Calculated properties

## rhombohedral Rb$_2$K$_2$HgP$_2$ (R$\bar{3}$m)
BEEF-vdW results
hole mass (harmonic mean over directions): 2.013 m_e
shear modulus (Hill average): 7.66 GPa
Young's modulus (Hill average): 19.59 GPa
elastic constant C11: 26.15 GPa
elastic constant C12: 9.82 GPa

## orthorhombic Ca$_2$AlGaN$_2$ (Ima2)
PET-MAD-S 1.6 (machine-learned potential) results
bulk modulus: 81 GPa

## FePt6Au (I4/mmm)
PBEsol+DMFT results
largest lasting moment of a d shell in the paramagnet: 3.000 μB
largest instantaneous moment of a d shell: 3.126 μB

## monoclinic Ir$_5$Mn (Pm), at 4 GPa
DFT (PBEsol) results
density of states within about 0.2 eV of the Fermi level: 1.061 states/eV per atom
spin polarisation near the Fermi level: 21.03 %
largest spin moment on one atom: 1.855 μB

## cubic Mn$_4$Rh$_4$Ir$_3$PtSi$_4$ (P$\bar{4}$3m)
DFT (PBEsol) results
formation energy: -0.5 eV per atom

## galena (PbS) (Fm$\bar{3}$m), -0.5% biaxial strain in the (110) plane
DFT (PBEsol) results
energy relative to the unstrained cell: 0.449 meV/atom
mean in-plane stress, positive in tension: -0.547 GPa

## trigonal Zn$_3$PrBi$_2$ (P$\bar{3}$m1), +3.6% biaxial strain in the (0001) plane, other dimensions held
PET-OMat-S (machine-learned potential) results
energy relative to the unstrained cell: 18.48 meV/atom
mean in-plane stress, positive in tension: 3.003 GPa

## monoclinic FrAgSnCl$_2$F$_4$ (C2)
hybrid DFT (HSE06) results
electron effective mass: 0.58 electron masses